First-principles data

r2SCAN+U gives LiNpSn<sub>2</sub>Br<sub>8</sub> [P2/m] a calculated band gap of 2.58 eV.
r2SCAN+rVV10 gives K<sub>2</sub>LiBi [Cmcm] a formation energy of -0.55 eV/atom.
r²SCAN predicts that Ti<sub>6</sub>Sn<sub>2</sub>Sb [P-62m] has an electrons per atom (filled shells, Ti 3d) of 3.0, a band centre from the Fermi level (filled shells, Ti 3d) of -1.39 eV, an electrons per atom (filled shells, Sn 5s) of 1.4, a band centre from the Fermi level (filled shells, Sn 5s) of -8.15 eV, an electrons per atom (filled shells, Sn 5p) of 3.2 and a band centre from the Fermi level (filled shells, Sn 5p) of -2.91 eV.
r²SCAN gives Y<sub>3</sub>Pt<sub>3</sub>InSn<sub>2</sub> [Amm2] a bulk modulus of 117 GPa.